Computed values

crystal, symmetry, case, theory, mean atomic volume [Å^3/atom]
Sc2TeS, "P63/mmc, hexagonal", -1.2% biaxial strain in the (0001) plane, SCAN, 20.8
In3AlAs2P2, "Cmm2, orthorhombic", -, PBEsol+D3(BJ), 24.6
In4GaP4As, "Imm2, orthorhombic", -, GFN1-xTB (tight binding), 25.8
LaPt2Zn3, P6/mmm, -, PET-MAD-S 1.6 (machine-learned potential), 18.1